Within r2SCAN, a (010) slab of Ho5Os2Te2 in Cmcm is found to have an E_vac − EF of 4.61 eV. A (001) slab of TmAlSi in Cmcm was studied in r2SCAN, where its E_vac − EF equals 4.09 eV. A (10-11) slab of Nb2Co3Ge in P6_3/mmc was studied in r2SCAN, where its E_vac − EF equals 3.99 eV. A (010) slab of Er2InTe in Cmcm was studied in r2SCAN, where its E_vac − EF equals 3.40 eV. The (001) surface of Hf3CuGa3 in Cmcm was studied in r2SCAN, where its E_vac − EF equals 4.28 eV. A (001) slab of PrPdHg5 in P4/mmm was studied in r2SCAN, where its E_vac − EF equals 3.96 eV. The (211) surface of ZrWMo in Imma was studied in r2SCAN, where its E_vac − EF equals 3.92 eV. Within r2SCAN, a (331) slab of V2WOs in Fm-3m is found to have an E_vac − EF of 4.35 eV. Within r2SCAN, a (001) slab of Hf4NiGa in P4/mcc is found to have an E_vac − EF of 4.23 eV. A (130) slab of TaBe in Cmcm was studied in r2SCAN, where its E_vac − EF equals 4.74 eV. A (30-31) slab of Mn3Pt in P6_3/mmc was studied in r2SCAN, where its E_vac − EF equals 4.31 eV. A (001) slab of Ti4CN2 in Cmcm was studied in r²SCAN+rVV10, where its E_vac − EF equals 3.77 eV. Within r2SCAN, the (001) surface of Sc4Se2S3 in C2/m is found to have an E_vac − EF of 4.34 eV. A (010) slab of La3Cu4Sn4 in Immm was studied in r2SCAN, where its E_vac − EF equals 4.05 eV. Within r²SCAN+rVV10, the (011) surface of ThTaGe2 in Pnma is found to have an E_vac − EF of 3.26 eV. Within r2SCAN, a (001) slab of ordered TiGe0.125Si0.875 in P-1 is found to have an E_vac − EF of 3.96 eV. The (110) surface of Rh2CdSi in P4/mmm was studied in r2SCAN, where its E_vac − EF equals 4.46 eV. Within r2SCAN, the (001) surface of RhGaGe in P21/m is found to have an E_vac − EF of 4.12 eV. Within r2SCAN, a (103) slab of LiNi2P2 in I4/mmm (spin-unpolarized) is found to have an E_vac − EF of 4.48 eV. Within r2SCAN, the (311) surface of LiTi2S4 in C2/m is found to have an E_vac − EF of 4.66 eV. Within r²SCAN+rVV10, a (110) slab of ScRu2Sb in Fm-3m is found to have an E_vac − EF of 4.11 eV. A (103) slab of LaCu5Sn in Pnma was studied in r2SCAN, where its E_vac − EF equals 3.57 eV. The (100) surface of Ni5O4(AsO4)2 in C2/m was studied in r2SCAN, where its E_vac − EF equals 8.32 eV. A (10-12) slab of CaCuSb in P6_3/mmc was studied in r2SCAN, where its E_vac − EF equals 3.46 eV.